First-principles data

1. defect chalcopyrite HgGa2S4: PET-OMAD-S (machine-learned potential) enthalpy of formation -0.58 eV/atom
2. TiTa2Al (P4/mmm): DFT (PBEsol) enthalpy of formation -0.06 eV/atom
3. InBP2 (P-4m2): DFT (r2SCAN) enthalpy of formation -0.03 eV/atom
4. InGa3Sb4 (P-43m): DFT-LDA enthalpy of formation -0.12 eV/atom